{"formula": "Ti2Al2C3", "sg": "C2/m", "xc": "r²SCAN", "average distance from the Ti site to its 5 nearest neighbors [Å]": 2.162}